Simulation summary

| Crystal | Symmetry | Method | Result |
|---|---|---|---|
| Ba2FeGa | R3m | PBEsol | density of electronic states g(E) within roughly 0.4 eV on either side of the Fermi level 1.415 states/eV per atom; maximum local spin moment 2.104 μ_B |
| Na2La4Ta2S11O | P1 | HSE06 | computed VBM–CBM gap 2.3 eV |